DFT results

Task: estimate the HSE06 on r2SCAN+rVV10 geometries result for a substrate-free Hf0.5Zr0.5O2 film with a thickness of 6 cation layers, cut parallel to the (010) plane of the polar Pca21 crystal (polar c axis, alternating Hf/Zr planes, 2 × (O → NH) per 27 Å² surface cell on each side) (remark: this method missed its lab check; sensitive to the arrangement of H; the k-mesh can miss a band edge).
Answer: ionisation energy (from the bulk band edge, mean of both faces) 6.89 eV

Task: estimate the RPBE//r2SCAN+rVV10 result for the reaction GaCH3* → Ga* + CH3* (decomposition of an adsorbed fragment; the group's CH3 moves to a surface Si atom that is two bonds from its site) bridging the two atoms of one dimer (Si and Si) on otherwise bare Si(001)-(2×1) (2.36 nm² supercell) (remark: not checked against measurements; the initial surface has a lower form; the surface rearranged as it relaxed).
Answer: reaction energy -1.08 eV

Q: What does r2SCAN+rVV10 give for one NH3 molecule in Si28B6P4O75 model of BPSG with three B and two P for every 14 Si (transition state of the bottleneck hop in one glass model, through a ring of 8 Si, 3 B, 1 P and 12 O, centred 2.08 Å from the closest atom of the undistorted host, tightest contact 1.91 Å from guest H to host O) (remark: the glass is a bond-switching model; a lower path may be missing)?
A: The harmonic wavenumber of the guest with the glass held still (7th highest mode) is 640 cm-1, the harmonic wavenumber of the guest with the glass held still (8th highest mode) is 560 cm-1, the harmonic wavenumber of the guest with the glass held still (9th highest mode) is 420 cm-1, the harmonic wavenumber of the guest with the glass held still (10th highest mode) is 360 cm-1 and the harmonic wavenumber of the guest with the glass held still (11th highest mode) is 310 cm-1.

Q: What does GGA-PBEsol give for LaErO3 with the perovskite structure (Pnma structure fully optimized at 0 GPa, pseudocubic axes chosen so that a ≤ b ≤ c) (remark: not checked against measurements)?
A: The mean bond angle at the anions that join octahedra is 140.1 degrees and the largest deviation of a cell angle from 90° is 1.9 degrees.

Task: estimate the GGA-PBEsol result for the open step along [11-2] on the N-ended (111) surface of TiN (Fm-3m) (unreconstructed, one layer high, from the vicinal (375) surface with terraces 7.4 Å wide, second lowest-energy edge termination in PBEsol at midway chemical potentials, whose least coordinated atom is N with 2 neighbours, stoichiometric, for the N atom with 5 neighbours within 2.53 Å).
Answer: outward displacement from the bulk site (normal to the vicinal surface) -0.16 Å and mean change in its bond lengths from the bulk 0.6 %

Q: What does HISS give for an arsenic atom occupying a nitrogen lattice site (As_N) in β-Si3N4 (3-fold Si-coordinated N site, mean distance 1.74 Å, total magnetic moment 1 μB for q = -3 and 0 μB for q = -4) (remark: it has rearranged away from the named sites; one charge is never the lowest (negative U); an unsure charge correction; such barriers missed their lab check, and real ones can be far lower)?
A: The classical capture barrier from the configuration-coordinate curves (electron capture at charge -3) is 0.00 eV and the Marcus capture barrier (electron capture at charge -3) is 0.00 eV.

Task: estimate the CCSD(T)//ωB97X-D3(BJ) result for the gas-phase ion-pair formation e⁻ + SF2Cl → SFCl⁺ + F⁻ + e⁻ (remark: not checked against measurements).
Answer: thermochemical threshold energy at 0 K 8.37 eV

Q: What does r2SCAN with HSE06 band edges give for Sb on Al's site in GaAl7N8 (Cm) (an ordered alloy, on the 4b site with 4 N neighbours at a mean 1.89 Å)?
A: The highest stable charge is 2 e and the lowest stable charge is -2 e.

Q: What does RPBE give for a single Au self-diffusion hop by the vacancy mechanism in AlAu (P21/m) (2e → 2e migration between Au sites with nearest neighbor Al at 2.61 and 2.59 Å respectively, jump length 3.1 Å, jump vector [-0.12, 0, -0.48] in units of the cell vectors, β = 92° setting) (remark: not checked against measurements)?
A: The energy barrier is 1.05 eV and the energy barrier of the reverse jump is 0.96 eV.

Task: estimate the r2SCAN ΔSCF on r2SCAN+rVV10 geometries result for an F atom (bonded to Si of the surface) of reacted atomic F (bonded to the surface, from which CH3 came loose) on a-SiO2 (4.1 Si-CH3/nm²) (coverage = 0.69/nm2) (remark: its lab check passed, but had no case like this; one small patch, and a learned potential made the glass; other products may be lower).
Answer: core-level F 1s binding energy (from the vacuum level of the adsorbate-free surface, calibrated to one measured line) 691.91 eV

Task: estimate the r2SCAN with semicore states result for an In atom (bonded to 6 O at 2.07 to 2.55 Å) in amorphous indium gallium zinc oxide with an atomic ratio of In:Ga:Zn = 3:1:2 (melt-quench model no. 1, without defects) (remark: such values missed their lab check, which had only other elements; a learned potential made the glass).
Answer: quadrupole coupling C_Q of ¹¹⁵In -356 MHz

Q: What does r2SCAN+rVV10 give for a short-circuited SrRuO3/PbTiO3/SrRuO3 (001) capacitor with a tetragonal P4mm film and SrO-terminated electrodes (21 cation planes thick, ending in TiO2, cubic perovskite SrRuO3 strained to fit the film, abrupt single-domain model, planes counted from the interface that the polarization points away from) (remark: not checked against measurements)?
A: The mean cation Bader charge in cation plane 13 is 2.32 e, the mean cation Bader charge in cation plane 14 is 1.44 e, the mean cation Bader charge in cation plane 15 is 2.32 e, the mean cation Bader charge in cation plane 16 is 1.44 e, the mean cation Bader charge in cation plane 17 is 2.32 e and the mean cation Bader charge in cation plane 18 is 1.44 e.

Q: What does ωB97M-V//ωB97X-D3(BJ) give for the gas-phase protolysis TaF5 + HN(CH3)2 → Ta(N(CH3)2)F4 + HF (remark: this method missed its lab check on transition metals' reaction enthalpies)?
A: The reaction enthalpy at 298 K is 49.9 kJ/mol, the Gibbs energy of reaction at 100 °C and 1 bar is 54.1 kJ/mol, the Gibbs energy of reaction at 200 °C and 1 bar is 55.5 kJ/mol, the Gibbs energy of reaction at 300 °C and 1 bar is 56.8 kJ/mol and the Gibbs energy of reaction at 400 °C and 1 bar is 58.0 kJ/mol.

Task: estimate the RPBE//rev-vdW-DF2 result for the bond scission of adsorbed BH2F that gives BH2* and F* on rhodium (111) (remark: the path may rise further; only an estimate, as no saddle converged).
Answer: activation barrier from the adsorbed reactant 0.01 eV and energy of the transition state relative to the gas-phase reactant 0.04 eV

Q: What does HSE give for N_O in low-density a-InGaZnO4 (4.75 g/cm³) (first shell of the O site before the defect is introduced: Ga at 1.83 Å, In at 2.10 and 2.21 Å) (remark: a learned potential made the glass; not checked against measurements, and a related check on crystals missed; one site in one model)?
A: The transition level above valence band (+1/-1) is 1.46 eV.

Task: estimate the rev-vdW-DF2 result for the reaction cyclo[C(CH2CH3)CHCH(O)CHCH]* → (EtCp)* + O* on Ru(10-11) (remark: this method missed its lab check).
Answer: activation barrier from the adsorbed reactant 0.54 eV

Q: What does HSE give for an O vacancy (charge +1; the missing O was bonded to 2 Ga and 1 Zn; nearest metals Ga at 1.9 Å, Zn at 2.6 Å, Ga at 2.9 Å, Zn at 3.1 Å and Zn at 3.2 Å) in amorphous indium gallium zinc oxide with an atomic ratio of In:Ga:Zn = 1:1:2 (remark: not checked against measurements; a learned potential made the glass)?
A: The energy relative to the mean of the two neighbouring charge states (positive if this form is never stable) is 0.50 eV.

Task: estimate the rev-vdW-DF2 result for MoCl on Cl/Mo(110) at an Cl precoverage of 7.1 atoms/nm² (supercell area of 1.12 nm²).
Answer: net Bader charge on the adsorbate -0.10 e, work function change on adsorption 0.55 eV and highest harmonic wavenumber of the adsorbate 378 cm-1

Q: What does LDA give for monoclinic (P21/c) Hf0.5Zr0.5O2 with Sc on 12.5% of the cation sites and compensating vacancies on 3.12% of the O sites (clamped to the polar phase's (001) plane at 0% biaxial strain, in its own lowest orientation, one quasi-random Hf14Zr14Sc4O62 cell) (remark: not checked against measurements)?
A: The mean static permittivity (at fixed strain) is 17.5, the static permittivity normal to the film (at fixed strain, with its long axis along the film's normal and its twofold axis in the film's plane) is 15.4, the mean optical permittivity is 5.05, the lowest principal static permittivity (at fixed strain) is 15.1, the middle principal static permittivity (at fixed strain) is 18.5 and the highest principal static permittivity (at fixed strain) is 19.0.

Q: What does r²SCAN give for wurtzite AlN with In on 16.7% of the cation sites ((0001) film at +3% biaxial strain, one quasi-random Al40In8N48 cell) (remark: not checked against measurements)?
A: The lattice constant a is 3.272 Å and the lattice constant c is 5.015 Å.

Task: estimate the r2SCAN-D4/SMD//B3LYP-D4 with 12 explicit outer waters result for the aqueous half-reaction [MoO(OH)3(H2O)] + H2O + H⁺ + e⁻ ⇌ [Mo(OH)4(H2O)2] (remark: the method's mean absolute error on like measurements is 0.30 V).
Answer: standard reduction potential vs SHE -0.54 V

Task: estimate the ωB97X-D3(BJ) result for gaseous TaCl⁺ (quartet, cation of: tantalum monochloride).
Answer: Ta-Cl distance 2.175 Å

Q: What does rev-vdW-DF2//r2SCAN+rVV10 give for the etch reaction ScF3(s) + HI(g) → ScF2I(g) + HF(g) of ScF3(s) (Pm-3m) (remark: only r2SCAN+rVV10 has a lab check's verdict)?
A: The overall reaction energy per atom removed is 3.52 eV.

Task: estimate the HSE06 ΔSCF on r2SCAN+rVV10 geometries result for a surface O atom (bonded to 2 Hf, and to Si of the adsorbate; 0.5 Å below the adsorbate-free surface's top heavy atom) beside reacted Si2Cl6 (split into Cl5Si2 (on Hf and O) and Cl (on Hf)) on hydroxylated (-111) surface of monoclinic HfO2 with 2.3 terminal and 2.3 bridging OH groups per nm² (coverage = 0.76/nm2) (remark: its lab check passed, but had no case like this; other products may be lower).
Answer: core-level O 1s binding energy (from the vacuum level of the adsorbate-free surface, calibrated to one measured line) 536.26 eV and core-level O 1s binding-energy shift (relative to the substrate's own line) 1.07 eV